{"compound": "RhZn8Si7Sb16", "space_group": "I-4", "system": "(105) surface", "method": "r²SCAN", "γ_surf [J m⁻²]": 0.63}
{"compound": "orthorhombic NiVGe", "space_group": "Pnma, no. 62", "system": "(210) slab", "method": "r²SCAN", "γ_surf [J m⁻²]": 1.80}
{"compound": "Ti3MoIr", "space_group": "I4mm", "system": "(110) surface", "method": "r²SCAN", "γ_surf [J m⁻²]": 2.17}
{"compound": "PbZrO3", "space_group": "Pbam", "system": "(010) surface", "method": "r²SCAN", "γ_surf [J m⁻²]": 1.08}
{"compound": "orthorhombic CdCu₂SiTe₂Se₂", "space_group": "Fmm2, no. 42", "system": "(113) slab", "method": "r2SCAN+rVV10", "γ_surf [J m⁻²]": 0.52}
{"compound": "trigonal Mg₄Bi₂O₉", "space_group": "P-3c1, no. 165", "system": "(10-10) slab", "method": "r2SCAN+rVV10", "γ_surf [J m⁻²]": 1.54}
{"compound": "hexagonal Ni₄PrB", "space_group": "P6/mmm, no. 191", "system": "(10-10) slab, ISPIN = 1", "method": "RPBE", "γ_surf [J m⁻²]": 1.58}
{"compound": "tetragonal Sn₂PtRhSr", "space_group": "P4/nmm, no. 129", "system": "(104) slab", "method": "r²SCAN", "γ_surf [J m⁻²]": 1.03}
{"compound": "hexagonal C₆N₁₆", "space_group": "P6₃/m, no. 176", "system": "(10-12) slab", "method": "r2SCAN+rVV10", "γ_surf [J m⁻²]": 0.14}
{"compound": "kesterite-type ZnCu₂SiTe₄", "system": "(110) slab", "method": "r2SCAN+rVV10", "remark": "may be polar", "γ_surf [J m⁻²]": 0.55}
{"compound": "monoclinic Cu₃Pd₄", "space_group": "C2/m, no. 12", "system": "(20-1) slab", "method": "r²SCAN", "γ_surf [J m⁻²]": 1.60}
{"compound": "orthorhombic NiHo₂Si₃", "space_group": "Fmmm, no. 69", "system": "(111) slab, ISPIN = 1", "method": "r²SCAN", "γ_surf [J m⁻²]": 1.33}
{"compound": "Ti3Hg3O", "space_group": "Fd-3m", "system": "(110) surface", "method": "r2SCAN+rVV10", "remark": "perhaps lowered by a distortion", "γ_surf [J m⁻²]": 0.88}
{"compound": "hexagonal Au₂Th", "space_group": "P6/mmm, no. 191", "system": "(0001) slab", "method": "r2SCAN+rVV10", "γ_surf [J m⁻²]": 1.47}
{"compound": "Pr2Co2Al", "space_group": "Immm", "system": "(013) surface", "method": "r²SCAN", "γ_surf [J m⁻²]": 1.06}
{"compound": "Mg2AgIn", "space_group": "P4/mmm", "system": "(001) surface", "method": "r²SCAN", "γ_surf [J m⁻²]": 0.69}